Simulation summary

1. Pd14FeNb (space group P4/mmm), neutral palladium-site vacancy (site 3 of 5), cell size N_atoms = 32: DFT-HSE06 (remark: doubtful) net μ_spin per cell 9.775 Bohr magnetons
2. TaBiBa2O6 (space group R-3), iridium replacing tantalum, 1 in every 4 substituted: GAM (remark: doubtful: it includes the strain energy of another functional's geometry) substitutional energy 7.81 eV
3. TiPt5 (space group Cmmm), (100) surface, 3.9 Å film: DFT-HSE06 (remark: doubtful: it includes the strain energy of another functional's geometry) surface energy 2.22 J/m^2
4. SrNbIr (space group P4/nmm), W substituting for Nb, 1 in 8: OFR2 (remark: doubtful: it includes the strain energy of another functional's geometry) substitutional energy 0.89 eV